DFT results

According to r2SCAN+rVV10//rev-vdW-DF2, the reaction CCO* → CO* + C* on Rh(100) (remark: the same calculation in rev-vdW-DF2 missed its lab check) has an ETS − EIS, with the adsorbed reactant as initial state of 0.38 eV.
At the RPBE//rev-vdW-DF2 level, CH3CH2CHC* dissociation to CH3CHCHC* and H* on Mo/Si-terminated t-MoSi2(110) shows an ETS − EIS, with the adsorbed reactant as initial state of 0.90 eV.
According to rev-vdW-DF2, the CH2C(CH)N* → CH2CCH* + N* step on a θ-CuAl2(101) slab with mixed Al/Cu termination (remark: this method missed its lab check; the surface itself rearranges) has an ETS − EIS, with the adsorbed reactant as initial state of 1.03 eV.
According to optB88-vdW//rev-vdW-DF2, the reaction Ru(EtCp)2* → Ru(cyclo[C(CH2CH2)CHCHCHCH])(EtCp)* + H* on Al/Ru-terminated RuAl(110) (remark: the same calculation in rev-vdW-DF2 missed its lab check) has an ETS − EIS, with the adsorbed reactant as initial state of 0.80 eV and a TS energy vs. gas-phase reactant of -0.55 eV.
At the RPBE//rev-vdW-DF2 level, BH2OC(CF3)(CHC(CF3)(O))* → hfac* + BH2* on Cu(111) (hfac: hexafluoroacetylacetonate) (remark: a lower, chelated state may have been missed; the reactant is unbound in this method, so this means little) shows an ETS − EIS, with the adsorbed reactant as initial state of 0.82 eV.
At the RPBE//rev-vdW-DF2 level, the reaction Al(dmap)(CH3)* → Al(CH3)* + dmap* on Al/Cu-terminated η2-CuAl(001) (axes b < c < a) (dmap: 1-dimethylamino-2-propoxide) (remark: DFT didn't follow the whole path) shows an ETS − EIS, with the adsorbed reactant as initial state of 0.87 eV.
At the optB88-vdW//rev-vdW-DF2 level, the reaction Zr(CH3O)(MeCp)2(CH3)* → Zr(CH3O)(MeCp)(CH3)* + (MeCp)* on Si-terminated ZrSi2(021) (axes c < a < b) (remark: the same calculation in rev-vdW-DF2 missed its lab check; the saddle is mainly another motion than the bond's breaking) shows an ETS − EIS, with the adsorbed reactant as initial state of 1.77 eV and a TS energy vs. gas-phase reactant of 0.27 eV.
At the rev-vdW-DF2 level, bond scission in CH3NC(CH3)NCH2* to give CH3NC(CH3)N* and CH2* on NiSi(010) with a mixed Ni–Si termination (axis convention b < a < c) (remark: this method missed its lab check) shows an ETS − EIS, with the adsorbed reactant as initial state of 1.40 eV and a TS energy vs. gas-phase reactant of -2.45 eV.
At the r2SCAN+rVV10//rev-vdW-DF2 level, chd* → cyclo[CH2CHCHCHCHCH]* + H* on Ru(0001) with 2.9 PF3 nm⁻² preadsorbed (1.02 nm² cell, chd: 1,3-cyclohexadiene) (remark: the same calculation in rev-vdW-DF2 missed its lab check on clean surfaces' barriers) shows an ETS − EIS, with the adsorbed reactant as initial state of 0.06 eV and an ETS(covered) − ETS(clean), both relative to the gas phase of 0.11 eV.
According to r2SCAN+rVV10//rev-vdW-DF2, *N2O → *NO + *N on Ir(111) predosed with oxygen to 9.7 atoms nm⁻² (supercell area of 1.03 nm²) (remark: the same calculation in rev-vdW-DF2 missed its lab check on clean surfaces' barriers; the layer rearranges into a higher form than its reference, and a lower one may exist; the search may have missed a lower arrangement of the layer) has an ETS − EIS, with the adsorbed reactant as initial state of 1.40 eV, a reverse activation energy relative to the separately adsorbed products of 0.88 eV and a TS energy vs. gas-phase reactant of 1.10 eV.
At the rev-vdW-DF2 level, the reaction CoCp(CO)2* → CoCp(CO)* + CO* on Co/Si-terminated CoSi(100) precovered with 14.1 Si per nm² (supercell area of 1.56 nm²) (remark: this method missed its lab check on clean surfaces' barriers; the surface itself rearranges; only an estimate, as no saddle converged) shows an ETS − EIS, with the adsorbed reactant as initial state of 0.15 eV, a TS energy vs. gas-phase reactant of -1.11 eV and an ETS(covered) − ETS(clean), both relative to the gas phase of 0.87 eV.
According to RPBE//rev-vdW-DF2, Mo(N(CH3)2)4* ⟶ Mo(N(CH3)2)3* + N(CH3)2* over Mo(321) with preadsorbed C at 7.2 atoms nm⁻² (supercell area of 1.67 nm²) (remark: the surface itself rearranges; an adsorbed state may be short-lived; the top lies below the separated reactants or products) has an ETS − EIS, with the adsorbed reactant as initial state of -0.08 eV.
According to rev-vdW-DF2, the reaction NiCl2* → NiCl* + Cl* on Ni-terminated δ-Ni2Si(100) (axes b < a < c) precovered with 3.8 N(CH3)2 per nm² (supercell area of 1.05 nm²) (remark: this method missed its lab check on clean surfaces' barriers; the surface itself rearranges; the layer rearranges into a higher form than its reference, and a lower one may exist) has an ETS − EIS, with the adsorbed reactant as initial state of 0.11 eV, a TS energy vs. gas-phase reactant of -3.02 eV and an ETS(covered) − ETS(clean), both relative to the gas phase of 0.65 eV.
At the rev-vdW-DF2 level, the reaction Si2H6* → 2 SiH3* on Si-terminated NiSi2(111) precovered with 1.7 PF3 per nm² (1.15 nm² cell) (remark: this method missed its lab check on clean surfaces' barriers; only an estimate, as no saddle converged) shows an ETS − EIS, with the adsorbed reactant as initial state of 0.75 eV, a TS energy vs. gas-phase reactant of 0.33 eV and an ETS(covered) − ETS(clean), both relative to the gas phase of -0.14 eV.
At the optB88-vdW//rev-vdW-DF2 level, the reaction Ni(Me-amd)2* → Ni(CH3NC(CH3)NCH2)(Me-amd)* + H* on Al/Ni-terminated NiAl(110) precovered with 7.3 CH3 per nm² (1.64 nm² cell, Me-amd: N,N'-dimethylacetamidinate) (remark: the same calculation in rev-vdW-DF2 missed its lab check on clean surfaces' barriers; the surface itself rearranges; a bond is so stretched that an adsorbate may be little more than its pieces; the layer rearranges into a higher form than its reference, and a lower one may exist; the barrier may be far too high, as the path may not begin at the reactant's lowest pose) shows an ETS − EIS, with the adsorbed reactant as initial state of 1.64 eV.
According to rev-vdW-DF2, the splitting of surface-bound CH2C into adsorbed CHC and one hydrogen adatom on the aluminum-terminated (110) face of Al3Ti precovered with 10.7 carbon atoms per square nanometer (supercell area of 1.4 nm²) (remark: this method missed its lab check on clean surfaces' barriers; the surface itself rearranges; the layer rearranges into a lower form than its reference; the layer has a lower arrangement that the search missed; counts from the reactant's rearranged layer; may include a further rebuilding of the surface) has an ETS − EIS, with the adsorbed reactant as initial state of 0.62 eV.
At the optB88-vdW//rev-vdW-DF2 level, the dissociation of adsorbed OOH into adsorbed O2 and H on Pt(111) (remark: the same calculation in rev-vdW-DF2 missed its lab check) shows an ETS − EIS, with the adsorbed reactant as initial state of 0.56 eV.
At the rev-vdW-DF2 level, dissociation of H from adsorbed BH2OC(CH3)(CHC(CH3)(O)), leaving BHOC(CH3)(CHC(CH3)(O))* with H* also adsorbed, at Ni(111) (remark: this method missed its lab check; a lower, chelated state may have been missed) shows an ETS − EIS, with the adsorbed reactant as initial state of 0.05 eV.
According to optB88-vdW//rev-vdW-DF2, Ta(CH3)3Cl2* → Ta(CH2)(CH3)2Cl2* + H* on Al-terminated Al3Ta(110) with 17.2 Al/nm² preadsorbed (supercell area of 1.4 nm²) (remark: the same calculation in rev-vdW-DF2 missed its lab check on clean surfaces' barriers; the barrier may be too high, as the path starts above the reactants' lowest state; a lower path, on which other bonds change too, may exist) has an ETS − EIS, with the adsorbed reactant as initial state of 1.47 eV and a TS energy vs. gas-phase reactant of 0.86 eV.
According to RPBE//rev-vdW-DF2, hydrogen transfer from cyclo[CH2CH2CH2CH2CH2]* to the mixed Si–Ti-terminated C54-TiSi2(131) surface (axes a < b < c), giving cyclo[CH2CH2CH2CH2CH]* + H* (remark: the reactant is unbound in this method, so this means little) has an ETS − EIS, with the adsorbed reactant as initial state of 0.94 eV.
At the rev-vdW-DF2 level, H atom transfer from adsorbed CH3CHCHC(CH3)O to the Al-terminated Ni2Al3(10-11) surface, leaving CH3CCHC(CH3)O* (remark: this method missed its lab check) shows an ETS − EIS, with the adsorbed reactant as initial state of 1.60 eV and a TS energy vs. gas-phase reactant of -1.58 eV.
At the rev-vdW-DF2 level, the splitting of surface-bound Ta(CH3)3Cl2 into adsorbed Ta(CH2)(CH3)2Cl2 and one hydrogen adatom on the silicon-terminated (10-12) face of TaSi2 precovered with 7.9 chlorine atoms per square nanometer (supercell area of 1.53 nm²) (remark: this method missed its lab check on clean surfaces' barriers; the surface itself rearranges; the layer rearranges into a lower form than its reference; counts from the reactant's rearranged layer; the top may be too high, as its layer is in a higher form than the reactant's; may include a further rebuilding of the surface) shows an ETS − EIS, with the adsorbed reactant as initial state of 2.31 eV.